r2SCAN+rVV10//rev-vdW-DF2 predicts that SiHCl(a) → SiH(a) + Cl(a) on the Si-terminated (111) face of TiSi$_{2}$, Strukturbericht C54 (remark: not checked against measurements) has a reaction energy at infinite separation of the adsorbed species of 0.23 eV.

r2SCAN+rVV10 gives a free-standing (001) film of 12 cation layers cut from monoclinic (P21/c) Hf0.5Zr0.5O2 (Hf and Zr in alternate planes, bare) (remark: not checked against measurements) a vertical distance from cation layer 7 to cation layer 8, counted from the face where the vacuum level is higher of 2.610 Å, a vertical distance from cation layer 8 to cation layer 9, counted from the face where the vacuum level is higher of 2.614 Å, a vertical distance from cation layer 9 to cation layer 10, counted from the face where the vacuum level is higher of 2.621 Å, a vertical distance from cation layer 10 to cation layer 11, counted from the face where the vacuum level is higher of 2.633 Å and a vertical distance from cation layer 11 to cation layer 12, counted from the face where the vacuum level is higher of 2.642 Å.

LAK gives Sc3RuC4 (Immm) (r2SCAN structure, axes a < b < c) (remark: the lattice has imaginary phonons at 295 K in one or more functionals) a v$_{F}$ (Fermi-surface average) of 3.91 ×10⁵ m/s.

HSE06 on r2SCAN geometries predicts that a Ga atom (bonded to 4 O; 2.35 Å from the defect) at interstitial H (charge -1; as H on metal; nearest metals Zn at 1.6 Å, In at 2.1 Å, Ga at 2.3 Å, Ga at 2.9 Å and Ga at 3.0 Å) in InGaZnO$_{4}$ (amorphous, quench rate = 270 K/ps) (remark: such values missed their lab check; a learned potential made the glass; usually not the lowest form at this charge) has a ⁷¹Ga quadrupolar coupling constant C_Q of 18.6 MHz.

r2SCAN gives a Zn atom (bonded to 4 O; 3.30 Å from the defect) at an O vacancy holding one H (charge -1; as H on metal; the missing O was bonded to 1 Ga and 3 Zn; nearest metals Ga at 1.8 Å, Zn at 1.9 Å, Zn at 2.2 Å, Zn at 2.6 Å and Zn at 3.3 Å) in a-In–Ga–Zn–O with cation ratio In:Ga:Zn = 1:3:6 (remark: such values missed their lab check; a learned potential made the glass; metals trap two of the electrons, and in HSE06 such forms are almost never as stable as charge +1) a C_Q(⁶⁷Zn) of 15.2 MHz and an asymmetry parameter η of the electric field gradient tensor of 0.79.

rev-vdW-DF2 gives cubic Sc2O3 (Ia-3) (remark: not checked against measurements) an E$_{form}$ of -3.74 eV/atom. Measurements on it find a formation enthalpy of -1905 kJ/mol.

RPBE//rev-vdW-DF2 predicts that the reaction Mo((CH3)3CNH)N* + H* → MoN* + (CH3)3CNH2* on Mo/N-terminated β-Mo2N(001) (remark: this method puts whole depositions too far uphill) has a reaction energy at infinite separation of the adsorbed species of 0.78 eV.

optB88-vdW//rev-vdW-DF2 gives the reaction Ti(N(CH3)2)2Cl2* → Ti(CH3NCH2)(N(CH3)2)Cl2* + H* on Al-terminated Al3Ti(110) (remark: this method puts whole depositions too far uphill) a reaction energy at infinite separation of the adsorbed species of 0.50 eV.

ωB97M(2)//PBE0-D3(BJ) predicts that the gas-phase reaction SiH2F2 → SiH2F + F has a reaction enthalpy for bond cleavage at 298 K of 660.8 kJ mol⁻¹.

r2SCAN+rVV10//rev-vdW-DF2 gives CH$_{3}$CH(CH$_{3}$)NC(CH$_{3}$)(O)NCH(CH$_{3}$)CH$_{3}$/Cu(111) (remark: the same calculation in rev-vdW-DF2 missed its lab check) a formation energy referenced to gas-phase CH$_{4}$, NH$_{3}$, H$_{2}$O and H$_{2}$ of 8.46 eV.

PBE0-D3(BJ) on r2SCAN+rVV10 geometries gives one NH3 molecule in densified amorphous SiO2 (at one cell's lowest site, centred 2.07 Å from the nearest atom of the undisturbed glass, closest contact H to O 1.91 Å) (remark: not checked against measurements; the glass is a bond-switching model) a solution energy (relative to the free gas, negative if bound) of -0.78 eV.

r2SCAN gives an O atom (neighbours Ga at 1.82 Å (which has 4 O), Ga at 1.88 Å (4 O), In at 2.15 Å (4 O); 2.87 Å from the defect) at an O vacancy (charge +1; the missing O was bonded to 1 In and 3 Ga; nearest metals In at 2.0 Å, Ga at 2.1 Å, Ga at 2.2 Å, Ga at 2.4 Å and Ga at 3.1 Å) in a-InGaO (In:Ga = 1:2) (remark: not checked against measurements; a learned potential made the glass; this form is never the stable one in HSE06) an oxygen-17 isotropic hyperfine coupling (HFC) of -112 MHz, a smallest-magnitude ¹⁷O A-tensor principal component of -100 MHz, a ¹⁷O hyperfine tensor eigenvalue of second-largest magnitude of -101 MHz and a principal ¹⁷O hyperfine coupling constant of largest magnitude of -135 MHz.